Task: estimate the DFT-LDA result for AgPt4Zn3 [I4/mmm].
Answer: average DOS within approximately ±0.2 eV of the Fermi level 0.273 states/eV per atom

Q: What does WC give for Mo2FeB2 [P4/mbm] (+0.8% biaxial strain in the (110) plane)?
A: The average DOS within approximately ±0.2 eV of the Fermi level is 0.536 states/eV per atom, the DOS spin polarization near E$_{F}$ is -32.00 % and the maximum site-projected spin moment is 1.706 μB.